First-principles data

HSE06 gives Al4SiSnTe2 (I-4, No. 82) (+2% biaxial (001) strain at constant perpendicular cell length) a calculated band gap of 1.6 eV.
rev-vdW-DF2 gives C2Cl4 (P2_1/c, No. 14) (P = 2 GPa) a volume of 19 Å³ per atom.
r²SCANh gives Cd3MgSe2Te2 (P3m1, No. 156) a volume of 31 Å³ per atom.
PBEsol gives CoRuV6 (Pm-3, No. 200) a density of states within about 0.2 eV of the Fermi level of 0.867 states/eV per atom.
PBEsol gives NbW8 (I4/mmm, No. 139) a volume of 16 Å³ per atom.
r2SCAN gives Pt6TiY (P4/mmm, No. 123) a lattice constant a of 4.013 Å, a lattice constant c of 7.999 Å, a density of 16.85 g/cm³, a mean distance to the nearest neighbour of 2.766 Å, a shortest distance from Y to its first shell of neighbours of 2.838 Å and a longest distance from Y to its first shell of neighbours of 2.927 Å.
HSE12s gives Cr3Cu2SbSe8 (R-3m, No. 166) (magnetic ordering: UUD) a magnetic moment of 0.2 μB per atom.
PET-OMat-S (machine-learned potential) predicts that Al2CoGaGeSc3Sn (Ima2, No. 46) (remark: without LO-TO splitting) has a highest zone-center phonon of 351 cm⁻¹.
r²SCAN+D3(BJ) predicts that Al5As4InP2 (P3m1, No. 156) (biaxial ε∥ = -1%, (0001) plane) has an onset of strong absorption (10 per μm) of 3.048 eV, a reflectance at 589 nm of 28.04 %, a refractive index at 589 nm of 3.249, an extinction coefficient at 589 nm of 0.077, a refractive index at 193 nm of 1.539 and an extinction coefficient at 193 nm of 2.834.
PBEsol gives AuBa4Co (C2/m, No. 12) a bulk modulus of 14 GPa.
rVV10 gives h-N3W2 (P = 1.5 GPa) a density of states within about 0.2 eV of the Fermi level of 0.401 states/eV per atom.
HSE06 gives AlC4CuN4 (P-43m, No. 215) a density of 1.597 g/cm³, a mean distance to the nearest neighbour of 1.317 Å, a lattice constant a of 5.871 Å and a mean distance from the Al site to its 4 nearest neighbours of 1.960 Å.
HSE06 gives Cu2La3Sn4 (C2/m, No. 12) a volume of 27 Å³ per atom.
SevenNet-l3i5 (machine-learned potential) predicts that Ba2NiO2F2 (I4/mmm) has an elastic constant C44 of 31.28 GPa, a Poisson's ratio (Hill average) of 0.295, a longitudinal speed of sound in a polycrystal of 4.764 km/s, a transverse speed of sound in a polycrystal of 2.570 km/s and an elastic Debye temperature of 327.2 K.
PBEsol gives Au5Cr (Pm, No. 6) a volume of 17 Å³ per atom.
r2SCAN predicts that α-ThSi2-type LaSi2 has a density of states within about 0.4 eV of the Fermi level of 0.498 states/eV per atom.